Calculated properties

- matlockite-type NdOCl: HSE06 electronic permittivity 3.92, refractive index 1.98, birefringence 0.056, reflectance below the gap 0.108, electronic polarisability 6.57 Å³ per formula unit
- monoclinic CaSnP₄O₁₂ [C2/c]: HSE06 electronic permittivity 2.59, refractive index 1.61, birefringence 0.034, reflectance below the gap 0.055, electronic polarisability 22.4 Å³ per formula unit
- ZnCoPdO4 [Imma]: HSE06 electronic permittivity 6.06, refractive index 2.46, birefringence 0.425, reflectance below the gap 0.178, electronic polarisability 11.5 Å³ per formula unit
- trigonal La₂SeS₂ [P3̄m1]: r²SCAN and r²SCAN+rVV10 electronic permittivity 6.39, ionic permittivity 9.74, refractive index 2.53, birefringence 0.030, reflectance below the gap 0.187, electronic polarisability 21.3 Å³ per formula unit
- CuFe2(P2O7)2 [P21/c]: HSE06 electronic permittivity 2.96, refractive index 1.72, birefringence 0.016, reflectance below the gap 0.070, electronic polarisability 25.3 Å³ per formula unit
- orthorhombic CsNa₃P₄O₁₂·4H₂O [Imm2]: HSE06 electronic permittivity 2.16, refractive index 1.47, birefringence 0.017, reflectance below the gap 0.036, electronic polarisability 25.8 Å³ per formula unit
- rhombohedral K₃B₆O₁₀Br [R3m]: HSE06 electronic permittivity 2.45, refractive index 1.56, birefringence 0.048, reflectance below the gap 0.048, electronic polarisability 20.3 Å³ per formula unit [lab value: size of the birefringence 0.046 (single crystal, at 1064 nm)]
- InSbS3 [Pnma]: r²SCAN and r²SCAN+rVV10 electronic permittivity 8.43, ionic permittivity 18.2, refractive index 2.90, birefringence 0.289, reflectance below the gap 0.238, electronic polarisability 20.1 Å³ per formula unit